Computed values

Task: estimate the DFT (r2SCAN) result for a (100)-oriented surface of SrCuNiP₂ (strontium copper nickel phosphide) in I4̄m2 (10.0-Å-thick slab).
Answer: E_vac − E_F 3.40 eV

Task: estimate the DFT (r2SCAN) result for the (100) surface of TaMo3 in C2/m (6.3 Å film).
Answer: E_vac − E_F 3.91 eV

Task: estimate the DFT (LDA) result for an ultrathin sheet of SbP in R3m (thickness of 5 layers) (remark: doubtful).
Answer: E_vac − E_F 4.14 eV

Task: estimate the WC result for the (11-20) surface of V4AuAsN2 in P-6m2 (7.5 Å film).
Answer: E_vac − E_F 4.15 eV

Q: What does DFT-PBEsol give for a (101)-oriented surface of Ba-Zn compound Ba₂Zn in I4/mcm (5.5-Å-thick slab)?
A: The E_vac − E_F is 2.37 eV.

Q: What does rev-vdW-DF2 give for a (112̄0)-oriented surface of Au-In-Bi compound AuInBi in P6₃mc (4.5-Å-thick slab)?
A: The E_vac − E_F is 4.27 eV.

Task: estimate the mBEEF result for a (110)-oriented surface of Sr-Mg-Ag compound Sr₂MgAg in P4/mmm (8.3-Å-thick slab).
Answer: E_vac − E_F 2.62 eV

Task: estimate the HSE12 result for a (112̄0)-oriented surface of Ca-Y-Pt-In compound CaYPt₄In₂ in P6̄m2 (11.3-Å-thick slab).
Answer: E_vac − E_F 3.87 eV

Q: What does vdW-DF2 give for a (001)-oriented surface of ReTe₂ (rhenium telluride) in Pa3̄ (13.1-Å-thick slab)?
A: The E_vac − E_F is 4.66 eV.

Task: estimate the optB88-vdW result for the (110) surface of YScPt2 in Fm-3m (7.1 Å film).
Answer: E_vac − E_F 3.75 eV

Task: estimate the DFT (r2SCAN) result for the hcp Ca (0001) surface (12.8-Å-thick slab).
Answer: E_vac − E_F 3.14 eV
Experiment gives Ca (Fm-3m) a work function of 2.8 eV (average of many determinations).

Q: What does r2SCAN+rVV10 give for the α-Cr (311) surface (6.4-Å-thick slab)?
A: The E_vac − E_F is 4.31 eV.
As measured, Cr (Im-3m) has a work function of 4.5 eV (in vacuum).

Q: What does DFT (r2SCAN) give for the (110) surface of TiW8 in I4/mmm (20.1 Å film)?
A: The E_vac − E_F is 4.87 eV.

Q: What does PBEsol+SOC give for a (110)-oriented surface of Co-Ni-Cu-Al compound CoNiCu₃Al₅ in P4mm (6.2-Å-thick slab) (remark: doubtful)?
A: The E_vac − E_F is 4.77 eV.

Task: estimate the DFT (r2SCAN) result for a (100)-oriented surface of Ru-Ni-Cu-Al compound Ru₂NiCuAl₄ in I4mm (6.0-Å-thick slab).
Answer: E_vac − E_F 4.79 eV

Q: What does DFT (LDA) give for the Al (001) surface in P4₁32 (6.9-Å-thick slab)?
A: The E_vac − E_F is 4.27 eV.
Experiment gives Al (fcc, Fm-3m) a work function of 4.41 eV ((001) face).